Q: What does PBE give for HfTiZr2Si4O16 (C2)?
A: The mean nearest-neighbour (NN) distance of hafnium for a coordination number of 8 is 2.203 Å and the mean nearest-neighbour (NN) distance of titanium for a coordination number of 8 is 2.155 Å.